Computed values

We ran r2SCAN molecular dynamics on the recoil ejection of SiF from the surface of Si(111) with an on-top Cl monolayer (one per top Si) in which F replaces Cl at an areal density of 2.6 nm⁻² (7.731 eV center-of-mass recoil of SiF along the outward normal, with its Si atom 2.06 Å below the highest atom and 3 Si-Si bonds to the substrate, cell area 1.15 nm², T = 0 K, one trajectory) and found that its sum of the sphere-projected local magnetic moments on the SiF at 109.73 fs is 0.18 Bohr magnetons and its sum of the sphere-projected local magnetic moments on the SiF at 135.88 fs is 0.22 Bohr magnetons.